compound & symmetry & case & functional & result \\
\hline
W$_{3}$MoS$_{4}$I$_{4}$ & R3m & - & r2SCAN & density ρ 7.47 g/cm³; E$_{compound}$ − E$_{competing}$ phases 70 meV atom⁻¹; cohesion energy 4.43 eV/atom \\
K3Li4Fe2S6 & C2/m & - & r2SCAN & enthalpy of formation -1.3 eV/atom \\
AlPb2Cl7 & Pmn2_1, no. 31 & - & a learned potential, harmonic, on a structure that the potential relaxed and DFT didn't & lowest Γ-point optical phonon frequency from a machine-learned potential (negative if imaginary) 23 cm-1; ω$_{max}$(Γ) (MLIP, no LO-TO splitting) 525 cm-1; phonon ω$_{min}$ over cell-doubling q (ML potential, < 0 if imaginary) 16 cm-1; imaginary soft-mode frequency from an ML potential (most negative value, 0 if none) 0 cm-1; highest phonon frequency from a machine-learned interatomic potential 528 cm-1; mean phonon frequency ⟨ω⟩ (MLIP) 158 cm-1 \\
MgMnF$_{4}$ & P2$_{1}$/c & - & r²SCAN+U & density ρ 3.59 g/cm³; E$_{compound}$ − E$_{competing}$ phases 7 meV atom⁻¹ \\
CoO$_{2}$ & P$\bar{4}$m2 & - & r²SCAN+U & largest atomic magnetic moment 2.78 μB; magnetisation μ$_{0M}$ 0.00 T; ferromagnetic stabilization energy relative to the lowest competing magnetic order -397 meV per magnetic atom \\
Rb2GeS3 & C2/m & - & PBE & calculated direct band gap 2.30 eV \\
SrMoSiO$_{5}$ & C2/c & - & r²SCAN+U & net magnetization 0.0 μB/atom \\
MnCrO$_{4}$ & I4$_{1}$md & - & r²SCAN+U & enthalpy of formation -1.9 eV/atom \\
La2CoMnO6 & R-3 & - & PBEsol+DMFT at 600 K & relative spectral weight of the magnetic ions at the poorer edge of that gap 11 % \\
K2MnF5 & P-1 & bands: r2scan & constrained RPA (on r²SCAN's bands without spin) & constrained-RPA on-site interaction U for the frontier d manifold 7.0 eV; Hund's exchange J$_{H}$ of the frontier d bands from constrained RPA 0.53 eV; frontier d-band interaction-to-bandwidth ratio U/W (cRPA) 3.30; energy needed to transfer an electron from one ion to another, normalized by its orbitals' broadening from hopping 28.38 \\
AuO(IO3) & Cc & - & PBE & calculated band-gap energy 1.4 eV \\
KSnBr$_{3}$ & P2$_{1}$3 & - & r2SCAN & modulus of elasticity in shear 3 GPa; Young modulus 9 GPa \\